At the r2SCAN+rVV10 level, CsLaThGeS2 [P3m1] shows a shear modulus of 29 GPa and a Young's modulus of 72 GPa.
According to r²SCAN, BaInO<sub>2</sub>Sc<sub>3</sub> [P4/nmm, tetragonal] has a magnetic moment of 0.00 μB per atom.